4H-silicon carbide, Zr-on-C substitution, Wyckoff 2a site, 4-fold coordinated by Si, mean neighbour distance 1.89 Å by DD-RSH-CAM -> most positive stable charge 4 e, lowest stable charge state -1 e
ordered GeSe0.75S0.25 in P-1, Cu at an interstitial site, chemically ordered alloy by HSE06 hybrid DFT (remark: a lower state may be missing; this method missed its lab check) -> most positive stable charge 1 e, lowest stable charge state 0.00 e